Simulation summary

rev-vdW-DF2 run on reaction dmbd* + O* → CH3C(CH)C(CH2)CH3* + OH* on Ru(0001), dmbd: 2,3-dimethylbutadiene (remark: this method missed its lab check) finished: activation barrier from the separately adsorbed reactants = 1.32 eV